{"formula": "HF adsorbed on bare tetragonal SrTiO3(001), SrO-ended", "case": "coverage 0.83 per nm², reacted: split into F (on Sr) and H (on O), 1 F-H bond opened", "xc": "HSE06-D3//r2SCAN+rVV10", "remark": "not checked against measurements; the real surface's reconstruction is left out", "reactive adsorption energy from the gas (negative if exothermic) [eV]": -2.27}
{"formula": "incorporated water (one molecule, as H2O or two hydroxyls) in amorphous In-Ga-Zn-O with [In]:[Ga]:[Zn] = 1:2:1", "case": "at a site beside a void where it rests at charge 0 as two hydroxyls, with O bonded to Ga at 2.06 Å, In at 2.19 Å, In at 2.39 Å, and O bonded to Ga at 1.90 Å, Zn at 2.20 Å, Zn at 2.32 Å", "xc": "HISS", "remark": "a learned potential made the glass; not checked against measurements, and a related check on crystals missed; one site in one model; includes a lasting rearrangement of the glass", "energy as two hydroxyls less that as the whole molecule [eV]": -0.85}
{"formula": "chlorinated monoclinic HfO2(-111), with 2.3 terminal Cl and 6.9 bridging Cl per nm²", "case": "surface Cl atom (bonded to 3 Hf; 1.0 Å below the surface's top heavy atom; one of 3 alike)", "xc": "HSE06 ΔSCF on r2SCAN+rVV10 geometries", "remark": "its lab check passed, but had no case like this", "core-level Cl 2p3/2 binding energy (from the vacuum level, calibrated to one measured line) [eV]": 206.20}
{"formula": "N_O defect in a-In-Zn-O (In/Zn = 1/2)", "xc": "HISS", "remark": "a learned potential made the glass; not checked against measurements, and a related check on crystals missed", "standard deviation over sites of the transition level (+1/-1) [eV]": 0.21, "standard deviation over sites of the transition level above valence band (+1/-1) [eV]": 0.24}
{"formula": "polar dissociation of an isolated In(SiH₃)₃ molecule to In(SiH₃)₂⁺ and SiH₃⁻ by electron impact", "xc": "ωB97M-V//ωB97X-D3(BJ)", "remark": "not checked against measurements", "thermochemical threshold energy at 0 K [eV]": 7.21}
{"formula": "zinc-blende GeSi", "sg": "F-43m", "case": "Be on Ge's site, ordered model, charge -2", "xc": "DFT-r2SCAN", "distance from Be to Si (the 4 nearest Si) [Å]": 2.21, "stretching force constant between Be and Si (the 4 nearest Si) [eV/Å²]": 5.7}
{"formula": "amorphous InGaZnO4 of low density (4.75 g/cm³)", "case": "O atom (bonded to 1 In, 1 Ga and 1 Zn; 3.17 Å from the defect) at an O vacancy (charge +2; the missing O was bonded to 1 In and 2 Ga; nearest metals In at 2.5 Å, Ga at 2.6 Å, Ga at 2.8 Å, Zn at 3.3 Å and Zn at 3.3 Å)", "xc": "HSE06 on r2SCAN geometries", "remark": "such values missed their lab check; a learned potential made the glass", "quadrupole coupling C_Q of ¹⁷O [MHz]": 5.90}
{"formula": "HZO", "sg": "Cmmm, orthorhombic", "case": "Fᵢ", "xc": "r2SCAN with HSE06 band edges", "remark": "a lower state may be missing; the guest may have taken a host atom's site; the host's gap may be too narrow; the carriers probably lie mostly on the host's atoms", "transition level above valence band (+1/-1) [eV]": 1.81, "transition level below conduction band (+1/-1) [eV]": 3.49}
{"formula": "lone molybdenum adatom on a pseudomorphic Co monolayer film on Ru(0001)", "xc": "DFT-PBEsol", "remark": "the adatom is metastable, as it's lower once it enters or rearranges the surface; it's partly embedded in the top layer; the added element's arrangement is assumed", "distance to the nearest Co atom (at its lowest site) [Å]": 2.19, "height above the clean surface's outermost atom (at its lowest site) [Å]": 0.95, "Bader charge (at its lowest site) [e]": 0.45, "magnitude of its Hirshfeld spin moment (at its lowest site) [μB]": 0.33}
{"formula": "beta-silicon nitride", "case": "P_Si–B_Si complex, charge 0, C1 symmetry, atom: the defect's P, with 4 N as neighbours", "xc": "DFT-r2SCAN", "single-atom (Einstein) wavenumber (stiffest axis, with all other atoms held) [cm-1]": 659, "single-atom (Einstein) wavenumber (middle axis, with all other atoms held) [cm-1]": 602, "single-atom (Einstein) wavenumber (softest axis, with all other atoms held) [cm-1]": 593}
{"formula": "CF₂O(ads) → CF₂(ads) + O(ads) on the Cu(111) surface", "xc": "rev-vdW-DF2", "O-C distance in the transition state (breaking bond) [Å]": 2.24, "magnitude of the transition state's imaginary frequency (rigid slab) [cm-1]": 145, "net Bader charge on the adsorbate in the transition state [e]": -1.01, "zero-point correction to the forward barrier [eV]": -0.08}
{"formula": "gas-phase reaction RuBr4 → RuBr3 + Br", "xc": "r2SCAN-D4//PBE0-D3(BJ)", "remark": "not checked against measurements", "bond dissociation enthalpy at 298 K [kJ/mol]": 214.1}